* the reaction CH2C(C)CH2* → CH2CC* + CH2* on Al-terminated θ-CuAl2(001): RPBE//rev-vdW-DF2 (remark: the surface itself rearranges) activation barrier from the adsorbed reactant 1.67 eV